DFT results

| compound | symmetry | system | method | remark | result |
|---|---|---|---|---|---|
| C10H12Sb2O4 | P-1, No. 2 | - | r²SCAN+D4 | doubtful | hole mass (harmonic mean over directions) 4.655 m_e |
| GaAlSe2 | I4/mcm, No. 140 | - | vdW-DF-C09 | doubtful: the gap is so narrow that the bands may be inverted | hole mass (harmonic mean over directions) 0.405 m_e |
| AsOF | Cc, No. 9 | ε_biax = +3% in the (100) plane | r²SCAN+D3(BJ) | - | hole mass (harmonic mean over directions) 1.762 m_e; energy relative to the unstrained cell 4.001 meV/atom; mean in-plane stress, positive in tension 1.210 GPa |
| Cs3KRb2O6 | Imm2, No. 44 | ε_biax = +1.2% in the (001) plane | N12 | - | hole mass (harmonic mean over directions) 2.593 m_e |
| C24H20Si | P-42_1c, No. 114 | - | rVV10 | - | hole mass (harmonic mean over directions) 2.679 m_e |
| Be3PbS4 | P-43m, No. 215 | - | GGA-PBEsol | - | hole mass (harmonic mean over directions) 0.576 m_e |
| CdHg2SSe2 | Imm2, No. 44 | - | LAK | doubtful: the gap is so narrow that the bands may be inverted | hole mass (harmonic mean over directions) 0.075 m_e |
| C4H10N2O4 | Pccn, No. 56 | ε_biax = -2% in the (010) plane | r²SCAN+D3(BJ)-ATM | doubtful | hole mass (harmonic mean over directions) 6.357 m_e |